Simulation summary

According to rVV10, Ti2NbMoSe8 [Cm] (+1.5% biaxial strain in the (100) plane) has an average volume per atom of 22.9 Å³ per atom.
According to MACE-MPA-0 (machine-learned potential), BiTl2O5 [No. 15] has an average volume per atom of 15.7 Å³ per atom.